Computed values

Compound; Space group; Case; Theory; Remark; Result
bare Cu(111); -; one impact of a neutral 5 eV F atom, incident along the normal, on a line that passes 0.71 Å from Cu at the top and 1.90 Å from Cu at the top, slab at 0 K, depths below the host's highest atom, negative above it; r2SCAN molecular dynamics; one trajectory, not a mean; "depth z of the projectile 1.1 fs into the simulation -2.76 angstrom; depth z of the projectile 8.3 fs into the simulation -2.13 angstrom; depth z of the projectile 15.1 fs into the simulation -1.50 angstrom; depth z of the projectile 21 fs into the simulation -1.08 angstrom; depth z of the projectile 25.5 fs into the simulation -1.02 angstrom; depth z of the projectile 35 fs into the simulation -1.17 angstrom"
bare Ni(111); -; ordered monolayer of the phosphonic acid C12H24F3O3P (R-PO(OH)2 → RPO3H* + ½ H2, R = 12,12,12-trifluorododecyl); r2SCAN+rVV10 on rev-vdW-DF2 geometries; this kind of calculation missed its lab check; molecular areal density of lowest energy per molecule (candidates 3.21, 3.85 and 4.81) 3.21 molecules/nm²
(101)-oriented alpha-cristobalite SiO₂ with a silanol number of 4.9 OH/nm2 (all single silanols); -; "reaction O-SiH(NMe2)2* + tBuOH → O-SiH(NMe2)(OtBu)* + HNMe2 (co-reactant's ligand exchange; following O-H* + SiH(NMe2)3 → O-SiH(NMe2)2* + HNMe2; the grafted Si is bonded to one O of the surface), simulation cell of area 1.63 nm²"; r2SCAN+rVV10; -; net change over the step in the simulation cell's out-of-plane dipole (positive outwards, initial surface to final surface, any gas-phase product removed) -0.03 e Å
EtOH adsorbed on bare diamond(100), with symmetric dimers (2×1); -; coverage 0.99 per nm², intact; r2SCAN+rVV10; "this method missed its lab check; a lower magnetic state wasn't used; at best metastable, as a reacted form is lower in r2SCAN+rVV10"; energy of adsorption, negative when adsorption is favorable -0.42 eV
monoclinic hafnium oxide; P2₁/c; complex of magnesium on the hafnium site and scandium on the hafnium site, most stable geometry for each charge state; HSE; not checked against measurements; "min eig(Pij), elastic dipole tensor, q = -1, EF − E_VBM = 0 (positive for expansion) -7.0 eV; intermediate principal component of the defect elastic dipole in charge state -1, Fermi energy at the valence-band maximum, positive for a defect that expands the host -3.2 eV; P_max(q = -1, EF = E_VBM), largest eigenvalue of the elastic dipole tensor (positive = expansion) 6.2 eV"
HCOO/Ru(10-15) with 1.8 preadsorbed C6H5C2H5 per nm²; -; 1.69 nm² cell, PhEt: ethylbenzene; RPBE//rev-vdW-DF2; the same calculation in rev-vdW-DF2 missed its lab check on clean surfaces; ΔE_form with H₂O, CH₄ and H₂ gases as the energy reference 0.44 eV
ditantalum silicide (Ta₂Si); I4/mcm; complex of an oxygen interstitial defect and a missing tantalum atom; PBEsol + defect scattering theory; "not checked against measurements; spin-orbit coupling would change it"; direction-averaged residual resistivity per atomic percent in the dilute limit 73.0 μΩ cm per at.%
first intermediate in the aqueous oxidation of the Si-H bond of SiH2(NH2)-H (a cluster model of hydrogen-rich nitride or polysilazane) by HO2⁻; -; "3 further explicit waters, etchant at 1 mol/L, multistep oxidation; at this point: adduct"; ωB97M-V/SMD//B3LYP-D4; -; "Wiberg bond order (WBO) of the silicon–hydrogen bond to the leaving group 0.83; q_IAO(central Si) 0.98 e; leaving H atom charge (IAO) -0.24 e; Si-O WBO (newly formed bond) 0.39"
solid V(acac)3; -; molecular crystal, space group P21/c; rev-vdW-DF2; -; "density ρ 1.424 g/cm³; unique-axis lattice constant 13.332 angstrom"
interface model of monoclinic HfO₂(001) on a-SiO₂; -; "O vacancy (charge +2; 4.9 Å into the amorphous SiO2 from the interface; nearest its centre are O at 2.1 Å, Si at 2.2 Å and Si at 2.3 Å) in a stack"; PBEsol on HSE06 geometries; "atoms' shifts narrowly missed their lab check; one small model of the interface"; "defect-induced O 1s BE shift in the initial-state approximation (one atom, 2.1 Å from the defect center) 2.94 eV; defect-induced Si 2p BE shift in the initial-state approximation (one atom, 2.2 Å from the defect center) 2.97 eV; defect-induced Si 2p BE shift in the initial-state approximation (one atom, 2.3 Å from the defect center) 2.97 eV; change in O 1s binding energy on introducing the defect (initial-state model, single atom, lower in value of 2 kinds of site 2.4 Å from the defect centre) 2.97 eV; initial-state O 1s core-level shift (CLS) in binding energy due to the defect for a single atom at 2.4 Å from its centre (higher in value of 2 inequivalent sites there) 3.03 eV; defect-induced O 1s BE shift in the initial-state approximation (one atom, 2.7 Å from the defect center) 2.63 eV"
Ge4SeS3; P-1; Gd on Ge's site, an ordered alloy, on the 2i site with 3 S neighbours at a mean 2.44 Å, with the pure elements as reservoirs; r2SCAN+rVV10 with HSE06 band edges; "not converged with the cell's size; the guest's 4f shell is frozen; not checked against measurements"; "defect formation energy at mid-gap -4.00 eV; favored charge state for the Fermi level at the gap center 1 e"
tausonite (strontium titanate); -; erbium on the strontium site, using elemental reference phases for the atomic chemical potentials; r2SCAN with HSE06 band edges; "the guest's 4f shell is frozen; not checked against measurements"; "defect formation energy at mid-gap -1.69 eV; favored charge state for the Fermi level at the gap center 1 e"
InGaZnO₄ in the amorphous phase; -; "Ga atom (bonded to 4 O; 3.28 Å from the defect) at an O vacancy with one H 3.4 Å away (charge -1; as H on metal; the missing O was bonded to 3 In and 1 Ga; the metals nearest to the vacant site are Ga at 1.5 Å, Zn at 1.9 Å, Ga at 2.2 Å, Zn at 3.2 Å and Ga at 3.3 Å)"; r²SCAN; "not checked against measurements; a learned potential made the glass; metals trap two of the electrons, and in HSE06 such forms are almost never as stable as charge +1; without the cell's charged background, about 0.2 eV higher per unit of positive charge; with the core hole its sign may differ"; "initial-state gallium 1s core-electron binding energy minus its mean value in the film without defects 0.03 eV; ΔEB(Ga 1s, initial state) with respect to the same site in the defect-free cell 0.00 eV"
V; Im-3m; F trapped at a vacancy, F next to 5 V, including the vacancy's formation, F taken from F2 gas; r²SCAN; "not checked against measurements; run without spin, though r2SCAN would give the crystal moments"; "solution energy without ZPE correction -1.19 eV; solution energy E_sol including zero-point energy -1.16 eV"
MgO; Fm-3m; N on O's site next to Ti on Mg's site, charge 0, spin 1/2, about C4v symmetry, nucleus: O with 5 Mg at 2.12 to 2.14 Å and 1 Ti at 2.20 Å, 2.2 Å from the atom with the most spin; DD-PBE0 on HSE06 geometries; -; "¹⁷O Fermi contact term 0.21 MHz; electron–nuclear dipolar coupling constant T for ¹⁷O (A∥ = A_iso + 2T) -0.48 MHz; ¹⁷O quadrupole coupling constant -0.20 MHz; atomic spin population (Voronoi partitioning) -0.001 electrons"
gas-phase ligand exchange between Al(CH₃)₂Cl and SiH(CH₃)₃ to form AlH(CH₃)Cl and Si(CH₃)₄; -; -; ωB97X-D3(BJ); -; "length of the reacting Al–C bond in the first reactant 1.94 angstrom; first-reactant Mayer bond order for the Al–C bond that undergoes reaction 1.10; Hirshfeld charge of Al in the first reactant 0.58 e; r(Si-H) for the reacting bond of reactant 2 1.49 angstrom; Mayer bond order of the second reactant's reacting silicon–hydrogen bond 0.94; Hirshfeld charge on Si in the second reactant 0.36 e"
the aqueous cleavage of the Ge-Si bond of GeH2-Si on an edge of a ten-atom cage cut from silicon and capped with H, as on a (100) face, with Si elsewhere (a cluster model of SiGe) by F⁻; -; 3 further explicit waters, etchant at 1 mol/L, direct path with no adduct; ωB97M-V/SMD//B3LYP-D4; "this method missed its lab check; ωB97M-V's barriers for Ge and SiGe are far above those from measured etch rates"; "gas-phase electronic term ΔE‡_gas of the Gibbs energy of activation at 25 °C 22.6 kJ mol⁻¹; continuum solvation contribution to the Gibbs energy of activation at 25 °C 85.3 kJ mol⁻¹; ΔZPE‡ at 25 °C -7.1 kJ mol⁻¹; finite-temperature enthalpy correction to the Gibbs free energy barrier (without ZPVE) at 25 °C 0.4 kJ mol⁻¹; -TΔS term in the Gibbs free energy barrier at 25 °C 55.5 kJ mol⁻¹"
α-gallium nitride; -; complex of sulfur on the nitrogen site and a fluorine interstitial defect, charge 0, Cs symmetry, local vibrational mode: the 2nd highest of 7, mostly of atoms other than the defect's F; r²SCAN; may lie within the host's longitudinal optical band; "fractional contribution to the kinetic energy of the mode from one nitrogen atom located 2.35 Å from the defect fluorine 0.43; fractional contribution to the kinetic energy of the mode from one nitrogen atom located 2.34 Å from the defect fluorine 0.33; KE(defect F)/KE(mode) 0.07"
amorphous Ga2O3; -; reaction Ga-O + NH3 → Ga-NH2 + H-O of one molecule with one Ga-O bond, at one 1.79 Å bond picked for a low transition state and for a low product, with the attacked Ga bonded to 4 O, and the leaving O to 2 Ga at an angle of 103° to the bond; transition-state theory on r2SCAN+rVV10; "not checked against measurements; a learned potential made the glass; other bonds change too; the search is unsure in glasses with a metal; rough, as the saddle's unstable mode wasn't resolved; the attacked bond doesn't fully break; includes a lasting rearrangement of the glass; no tunnelling or back reaction"; "log₁₀ of the pseudo-first-order rate constant per bond in s⁻¹, in equilibrium with gas at 1 bar and 400 °C 6.8; log₁₀ of the pseudo-first-order rate constant per bond in s⁻¹, in equilibrium with gas at 1 bar and 900 °C 6.4"
the aqueous cleavage of the Si-O bond of Si(CH3)2(OH)-OSiH3 (a cluster model of a low-k organosilicate) by two HF; -; 3 further explicit waters, etchant at 1 mol/L, its parts already together, associative path; ωB97M-V/C-PCM//B3LYP-D4; this method missed its lab check; "free energy of the pre-reaction complex with respect to the isolated reactants at 25 °C 25.0 kJ mol⁻¹; Gibbs free energy of the first transition state (Si-F bond formation and 4 H transfers) relative to the separated reactants at 25 °C 80.5 kJ mol⁻¹; Gibbs free energy of the intermediate (adduct) relative to the separated reactants at 25 °C 50.1 kJ mol⁻¹; G_rel of the second TS (Si–O bond rupture with 2 H transfers, 25 °C, isolated reactants = 0) 78.8 kJ mol⁻¹; product-complex free energy at 25 °C, referenced to the free reactants 17.8 kJ mol⁻¹"
amorphous InZnO_x (In/Zn = 2/1); -; "Zn atom (bonded to 4 O; 2.88 Å from the defect) at interstitial H (charge +1; as a hydroxyl; nearest metals Zn at 2.3 Å, Zn at 2.4 Å, In at 2.7 Å, Zn at 2.9 Å and In at 2.9 Å)"; HSE06 on r2SCAN geometries; "such values missed their lab check; a learned potential made the glass"; C_Q (e²qQ/h) of ⁶⁷Zn -23.0 MHz
4H-SiC; P63mc; B on Si's site next to F on C's site, 4H polytype, charge +1, spin 1/2, on the hexagonal site of Si and the quasi-cubic site of C, about C1 symmetry, nucleus: C with 4 Si at 1.88 to 1.89 Å, 4.59 Å from the atom with the most spin; r2SCAN on HSE06 geometries; "this charge is never the stable one; in a test radical the isotropic part was over 25% off the all-electron value"; "isotropic HFCC for ¹³C 19.1 MHz; axial component b of the carbon-13 hyperfine tensor (A∥ = a + 2b) 1.34 MHz"
hexagonal ZnO (P63mc) in which Ce substitutes for 2.08% of the Zn (dopant concentration 8.8×10²⁰ cm⁻³); -; q = 0 dopants in a periodic supercell, undoped-host r2SCAN lattice parameters, site symmetry Cs, scalar-relativistic; LAK on r2SCAN geometries; not checked against measurements; calculated Eg (undoped host) 1.462 eV
Ge(110) surface with each top-layer Ge bonded to one H, after 4.4 O/nm² are adsorbed; -; removal of one surface atom as Ge(g), cell area 1.36 nm²; RPBE//r2SCAN+rVV10; "not checked against measurements; an upper bound"; E_rem, lowest value among the sites found, any ligands sourced from the surface 5.77 eV
interstitial H near the interface of pseudomorphic Ge on Si(001); -; 5.8 Å into Ge, measured from interface 1, 2 Ge bonds (q = +1), 1 Ge bonds (q = -1); HISS; "one site in one model; shallow levels aren't counted"; "preferred charge state for a Fermi level at the Ge valence-band edge 1 e; q(EF = EC), Ge -1 e"
amorphous Hf2Si2O5N2; -; reaction Si-N + HCl → Si-Cl + H-N of one molecule with one Si-N bond, at one 1.7 Å bond picked for a low transition state, with the attacked Si bonded to 3 O and 1 N, and the leaving N to 2 Si and 2 Hf at angles of 88°, 121° and 142° to the bond; transition-state theory on r2SCAN+rVV10; "not checked against measurements; a learned potential made the glass; the highest of 2 saddles; includes the molecule's move from another atom, where it may react more easily; the attacked bond doesn't fully break; no tunnelling or back reaction"; "log10 prefactor (s⁻¹, incl. ZPE term, 25 °C) 13.3; log10 prefactor (s⁻¹, incl. ZPE term, 400 °C) 13.0; log10 prefactor (s⁻¹, incl. ZPE term, 900 °C) 12.9"
Sc(N(CH₃)₂)3(g) + N₂H₄(g) → Sc(N(CH₃)₂)2(NH₂NH)(g) + HN(CH₃)₂(g); -; -; ωB97M-V//ωB97X-D3(BJ); -; "Eckart tunneling correction factor for the highest transition state at 100 °C 1; Eckart tunneling correction factor for the highest transition state at 200 °C 1; Eckart tunneling correction factor for the highest transition state at 300 °C 1; Eckart tunneling correction factor for the highest transition state at 400 °C 1"
oxidation of the Si-C linkage of Si(OH)₂F-CH₂SiH₃ (a SiC or SiCO cluster model) by H₂O₂ and F⁻ anion in aqueous solution; -; microsolvated by 3 additional waters, 1 M etchant with its components preassociated, oxidation via a stepwise route; ωB97M-V/SMD//B3LYP-D4; "this method missed its lab check; probably too high, as this functional overestimates saddles with a long O-O bond"; ΔE_TS2 vs. isolated reactants, C-O formation + Si-C scission + O-O scission + H transfer 89.9 kJ mol⁻¹
wurtzite aluminum nitride; P6₃mc; complex of zirconium on the aluminum site and a hydrogen interstitial defect, net charge -1, electron spin 1/2, roughly Cs local symmetry; r2SCAN on HSE06 geometries; -; "spin population summed over all Al atoms 0.18 electrons; spin population summed over all H atoms 0.07 electrons; spin population summed over all N atoms 0.25 electrons; spin population summed over all Zr atoms 0.50 electrons"
hydroxylated anatase TiO₂(001) at a terminal OH coverage of 4.7 nm⁻²; -; "F atom (bonded to Si; one of 2 alike) of intact adsorbed SiF4, surface coverage 0.78 nm⁻²"; r2SCAN ΔSCF on r2SCAN+rVV10 geometries; "its lab check passed, but had no case like this; the real surface's full reconstruction is left out"; F 1s BE (vs. E_vac of the adsorbate-free surface, one-point calibration to experiment) 692.12 eV
normal Si-N bond in the near-interface region of the Si₄O₅N₂/Si(001) stack; -; 0.9 Å into the Si from interface 1, total charge 0, reaction: Si-N + H2O → Si-OH + H-N; r²SCAN; "one path at one site in one model; an end point may not be fully relaxed; not checked against measurements"; "forward reaction barrier 3.72 eV; activation energy for the reverse reaction, Ea,r 2.22 eV; reaction energy, ΔE 1.50 eV"
iPrOH adsorbed on hydroxylated wurtzite ZnO(0001), with 5.6 bridging OH per nm²; -; molecularly adsorbed at 0.92 per nm²; r2SCAN+rVV10; "the slab has an unscreened polarization field; at best metastable, as a reacted form is lower in r2SCAN+rVV10; a bond of the surface opens"; "shortest O-Zn bond length between adsorbate and surface 2.02 angstrom; shortest O-H···O hydrogen bond length, from the adsorbate's H to the acceptor 1.35 angstrom; maximum adsorption-induced O–H bond length change 0.139 angstrom"